DFT results

* amorphous Si3N4 with 4.3 NH2 and 4.3 NH per nm², reaction N-[C4H8O]* + HfI4 → N-HfI3* + [C4H8O]I* at a full inhibitor layer of butanal (bound by butanal → C4H8O*; 0.9 per nm²), 1.16 nm² cell, gas at 10 Pa: transition-state theory on optB88-vdW//r2SCAN+rVV10 (remark: not checked against measurements; an unconfirmed saddle; its edge-sharing tetrahedra may be unusually reactive; one patch of a glass that a learned potential made; the product can fall back, so it assumes a further step that takes 1 s; the slab has a lower form; with estimated vibrations) log10 of the site-normalized net reaction rate in s⁻¹ at 150 °C, with competing channels neglected -0.4, log10 of the site-normalized net reaction rate in s⁻¹ at 250 °C, with competing channels neglected -0.3, log10 of the site-normalized net reaction rate in s⁻¹ at 350 °C, with competing channels neglected -1.7
* Si(110), with one H on each top Si atom, reaction AsH3 → AsH2* + H* (opening one of the surface's Si-Si bonds), 1.25 nm² cell, gas at 10 Pa: transition-state theory on optB88-vdW//r2SCAN+rVV10 (remark: r2SCAN+rVV10 missed its lab check on sticking probabilities; the product can fall back, so it assumes a further step that takes 1 s; with estimated vibrations) log10 of the site-normalized net reaction rate in s⁻¹ at 150 °C, with competing channels neglected -22.1, log10 of the site-normalized net reaction rate in s⁻¹ at 250 °C, with competing channels neglected -17.5, log10 of the site-normalized net reaction rate in s⁻¹ at 350 °C, with competing channels neglected -14.4, log10 of the site-normalized net reaction rate in s⁻¹ at 450 °C, with competing channels neglected -12.8
* amorphous InGaZnO₄ with 6.9 OH per 100 Å² of surface, reaction O-H* + Hf(NMe2)4 → O-Hf(NMe2)3* + HNMe2 (Hf(NMe2)4 = tetrakis(dimethylamido)hafnium) at a full inhibitor layer of (dimethylamino)trimethylsilane (bound by SiMe3(NMe2) + H* → SiC3H9* + C2H7N; 3.4 per nm²), less one molecule per cell,, 10 Pa gas pressure, 1.16 nm² cell: transition-state theory on HSE06-D3(BJ)//r2SCAN+rVV10 (remark: not checked against measurements; one patch of a glass that a learned potential made; the slab has a lower form; with estimated vibrations) log10 of the site-normalized net reaction rate in s⁻¹ at 150 °C, with competing channels neglected -10.5, log10 of the site-normalized net reaction rate in s⁻¹ at 250 °C, with competing channels neglected -9.7, log10 of the site-normalized net reaction rate in s⁻¹ at 350 °C, with competing channels neglected -9.2
* bare Mo(110), reaction Mo(cht)(CO)3 → Mo(cht)(CO)2* + CO* (Mo(cht)(CO)3 = tricarbonyl(cycloheptatriene)molybdenum) at a full inhibitor layer of butanethiol (bound by BuSH → C4H9S* + ½ H2; 5.9 per nm²), less one molecule per cell,, 1.54 nm² cell, gas at 10 Pa: transition-state theory on rev-vdW-DF2//r2SCAN+rVV10 (remark: not checked against measurements; a higher saddle may lie on the way; a spectator ligand has slipped on or left its metal; from a constrained structure, not a true saddle; other bonds change too; the inhibitors move aside, over an unknown barrier; the top may be a constrained point on the way into the layer; with estimated vibrations) log10 of the site-normalized net reaction rate in s⁻¹ at 150 °C, with competing channels neglected -26.4, log10 of the site-normalized net reaction rate in s⁻¹ at 250 °C, with competing channels neglected -22.1, log10 of the site-normalized net reaction rate in s⁻¹ at 350 °C, with competing channels neglected -19.1
* bare TiN(100), reaction C6H6N* + H2 → aniline + H* at a full inhibitor layer of aniline (bound by aniline → C6H6N* + ½ H2; 4.5 per nm²), 1.78 nm² cell, gas at 10 Pa: transition-state theory on r2SCAN+rVV10 (remark: this method missed its lab check on layers' densities and losses) log10 of the site-normalized net reaction rate in s⁻¹ at 150 °C, with competing channels neglected -12.3, log10 of the site-normalized net reaction rate in s⁻¹ at 250 °C, with competing channels neglected -8.4, log10 of the site-normalized net reaction rate in s⁻¹ at 350 °C, with competing channels neglected -5.8, log10 of the site-normalized net reaction rate in s⁻¹ at 450 °C, with competing channels neglected -4.0
* amorphous Ta₂O₅ with 4.7 OH per 100 Å² of surface, reaction O-H* + MoCl5 → O-MoCl4* + HCl, 10 Pa gas pressure, 1.27 nm² cell: transition-state theory on HSE06-D3(BJ)//r2SCAN+rVV10 (remark: r2SCAN+rVV10 missed its lab check on sticking probabilities; a higher saddle may lie on the way; includes a surface proton's move; one patch of a glass that a learned potential made; other bonds change too; the slab has a lower form; with estimated vibrations) log10 of the site-normalized net reaction rate in s⁻¹ at 150 °C, with competing channels neglected 4.2, log10 of the site-normalized net reaction rate in s⁻¹ at 250 °C, with competing channels neglected 4.1, log10 of the site-normalized net reaction rate in s⁻¹ at 350 °C, with competing channels neglected 4.1, log10 of the site-normalized net reaction rate in s⁻¹ at 450 °C, with competing channels neglected 4.1
* amorphous Al₂O₃ with 7.2 OH per 100 Å² of surface, reaction [C4H12NSi]* + Mo(PhEt)2 → [C4H12NSi]Mo(PhEt)* + PhEt (Mo(PhEt)2 = bis(ethylbenzene)molybdenum) at a full inhibitor layer of bis(dimethylamino)dimethylsilane (bound by SiMe2(NMe2)2 + H* → SiC4H12N* + C2H7N; 1.8 per nm²), less one molecule per cell,, 10 Pa gas pressure, 1.11 nm² cell: transition-state theory on optB88-vdW//r2SCAN+rVV10 (remark: not checked against measurements; crowded by its periodic images; from a constrained structure, not a true saddle; one patch of a glass that a learned potential made; the slab has a lower form; with estimated vibrations) log10 of the site-normalized net reaction rate in s⁻¹ at 150 °C, with competing channels neglected -23.7, log10 of the site-normalized net reaction rate in s⁻¹ at 250 °C, with competing channels neglected -17.0, log10 of the site-normalized net reaction rate in s⁻¹ at 350 °C, with competing channels neglected -14.3
* amorphous SiO₂ with 4.1 OH per 100 Å² of surface, reaction [C4H12NSi]* + Ru(PhEt)(Et-chd) → [C4H12NSi]Ru(PhEt)* + Et-chd (Ru(PhEt)(Et-chd) = (1-ethyl-1,4-cyclohexadiene)(ethylbenzene)ruthenium) at a full inhibitor layer of bis(dimethylamino)dimethylsilane (bound by SiMe2(NMe2)2 + H* → SiC4H12N* + C2H7N; 2.1 per nm²), 10 Pa gas pressure, 1.45 nm² cell: transition-state theory on HSE06-D3(BJ)//r2SCAN+rVV10 (remark: not checked against measurements; a spectator ligand has slipped on or left its metal; from a constrained structure, not a true saddle; one patch of a glass that a learned potential made; the separated products may be too high; the slab has a lower form; the true top may be higher; with estimated vibrations) log10 of the site-normalized net reaction rate in s⁻¹ at 150 °C, with competing channels neglected -35.9, log10 of the site-normalized net reaction rate in s⁻¹ at 250 °C, with competing channels neglected -29.4, log10 of the site-normalized net reaction rate in s⁻¹ at 350 °C, with competing channels neglected -25.1